Simulation summary

Compound & Case & Theory & Remark & Result \\
\hline
RuO4 adsorbed on bare In0.5Ga0.5As(110) & coverage 0.69 per nm², intact & ωB97M-V//r²SCAN+rVV10 & the same calculation in r2SCAN+rVV10 missed its lab check; the alloy is an ordered stand-in; a bond of the surface opens & adsorption energy (negative if bound) -4.38 eV \\
Al(C2H5)3 adsorbed on Al/Sc-terminated Al3Sc(111) precovered with 2.5 (MeCp) per nm² & slab area 2.03 × 10⁻¹⁴ cm² per cell & optB88-vdW//rev-vdW-DF2 & the same calculation in rev-vdW-DF2 missed its lab check on clean surfaces; the surface itself rearranges; may include a further rebuilding of the surface & adsorption energy (negative if bound) -1.07 eV \\
SiH2Cl2 adsorbed on bare α-Al2O3(1-102) & coverage 0.82 per nm², intact & ωB97M-V//r²SCAN+rVV10 & not checked against measurements & adsorption energy (negative if bound) -2.30 eV \\
atomic chlorine adsorbed on rhodium (100) & - & RPBE//rev-vdW-DF2 & the same calculation in rev-vdW-DF2 missed its lab check & adsorption energy (negative if bound) -3.16 eV; formation energy (against HCl(g) and H2(g)) -0.96 eV \\
CoCp(CO)2 adsorbed on fluorinated anatase TiO2(101), with 5.2 terminal F and 5.2 bridging F per nm² & not dissociated, surface concentration 0.86E14 cm-2 & RPBE-D3//r²SCAN+rVV10 & not checked against measurements; its spin isn't that in which it was relaxed; the gap nearly closes, so it's sensitive to the cell and method & adsorption energy (negative if bound) -0.62 eV \\
MoCp2Cl2 adsorbed on Mo(110) precovered with 3.4 C2H5 per nm² & slab area 1.75 × 10⁻¹⁴ cm² per cell & r²SCAN+rVV10//rev-vdW-DF2 & the same calculation in rev-vdW-DF2 missed its lab check on clean surfaces; an adsorbed state may be short-lived; it may split as it lands & adsorption energy (negative if bound) -2.76 eV; change in adsorption energy from the clean surface (positive if weaker) 0.84 eV \\
Al(dmap)(CH3)2 adsorbed on Al-terminated NiAl(100) & dmap: 1-dimethylamino-2-propoxide & RPBE//rev-vdW-DF2 & the same calculation in rev-vdW-DF2 missed its lab check; some starts fell apart, so it may be short-lived & adsorption energy (negative if bound) -0.56 eV; formation energy (against Al(s), CH4(g), H2O(g), NH3(g) and H2(g)) 5.25 eV \\
adsorbed NH$_{3}$ on Al-terminated Ni$_{2}$Al$_{3}$(10$\bar{1}$1) & - & optB88-vdW//rev-vdW-DF2 & the same calculation in rev-vdW-DF2 missed its lab check & adsorption energy (negative if bound) -1.12 eV \\
TaCl$_{5}$ adsorbed on the hydroxylated (010) surface of β-Ga$_{2}$O$_{3}$ bearing 5.8 terminal OH/nm² and 5.8 bridging OH/nm² & not dissociated, surface concentration 0.73E14 cm-2 & r²SCAN+rVV10 & not checked against measurements; a bond of the surface opens & adsorption energy (negative if bound) -2.25 eV \\
CoAl(110) (Al/Co-terminated, 6.6 CO per nm² precoverage) with adsorbed AlH$_{3}$(N(CH$_{3}$)$_{3}$) & slab area 0.91 × 10⁻¹⁴ cm² per cell & optB88-vdW//rev-vdW-DF2 & the same calculation in rev-vdW-DF2 missed its lab check on clean surfaces & adsorption energy (negative if bound) -2.91 eV \\
SiH$_{3}$CH$_{3}$* on TaSi$_{2}$(10$\bar{1}$2) (Si-terminated) with 9.2 Cl per nm² pre-adsorbed & slab area 1.53 × 10⁻¹⁴ cm² per cell & RPBE//rev-vdW-DF2 & the same calculation in rev-vdW-DF2 missed its lab check on clean surfaces; the surface itself rearranges; the layer has a lower arrangement that the search missed; may include a further rebuilding of the surface; the layer is metastable & adsorption energy (negative if bound) 0.13 eV \\
Mo(CO)6 adsorbed on Si(111), with one Cl on each top Si atom & coverage 0.87 per nm², intact & HSE06-D3//r²SCAN+rVV10 & not checked against measurements & adsorption energy (negative if bound) -0.38 eV \\
EtOH adsorbed on GaN(10-10), with one NH2 on each top Ga and one H on each top N & not dissociated, surface concentration 1.01E14 cm-2 & rev-vdW-DF2//r²SCAN+rVV10 & not checked against measurements & adsorption energy (negative if bound) -0.63 eV \\
C$_{2}$H$_{2}$* on Co/Si-terminated CoSi$_{2}$(110) & - & RPBE//rev-vdW-DF2 & the same calculation in rev-vdW-DF2 missed its lab check & adsorption energy (negative if bound) -2.01 eV; formation energy (against CH4(g) and H2(g)) 2.53 eV \\
Al(CH3CH(CH2)CH3)3 adsorbed on Al-terminated RuAl(100) precovered with 1.9 (EtCp) per nm² & slab area 1.61 × 10⁻¹⁴ cm² per cell & r²SCAN+rVV10//rev-vdW-DF2 & the same calculation in rev-vdW-DF2 missed its lab check on clean surfaces; the layer rearranges into a lower form than its reference & adsorption energy (negative if bound) -1.02 eV \\
Ru(dmbd)(CO)3 adsorbed on Ru(10-15) precovered with 5.9 CO per nm² & 1.69 nm² cell, dmbd: 2,3-dimethylbutadiene & r²SCAN+rVV10//rev-vdW-DF2 & the same calculation in rev-vdW-DF2 missed its lab check on clean surfaces & adsorption energy (negative if bound) -5.19 eV \\